Computed values

According to HSE06, Tl2MgSiTe4 (#121) (+3% uniaxial strain along [100]) has a cell volume per atom of 32.8 A^3/atom. At the LDA level, half-Heusler IrZrSb (-2.4% biaxial strain in the (001) plane) shows a cell volume per atom of 19.7 A^3/atom. According to BEEF-vdW, Mn2Au3Cu intermetallic (#123) has a cell volume per atom of 16.5 A^3/atom. According to LDA, Ir3Zn intermetallic (#139) has a cell volume per atom of 13.7 A^3/atom. At the PET-MAD-S 1.6 (machine-learned potential) level, the calcium tin sulfide Ca3SnS4 (#123) (at 6 GPa) shows a cell volume per atom of 21.7 A^3/atom. At the r²SCAN+rVV10 level, CaSc2Ni3 intermetallic (#123) shows a cell volume per atom of 16.7 A^3/atom. At the HSE06 level, Cu2CaSiAs (#107) shows a cell volume per atom of 17.0 A^3/atom. According to PET-OMat-S (machine-learned potential), InGa6As5Sb2 (Imm2) has a cell volume per atom of 26.3 A^3/atom.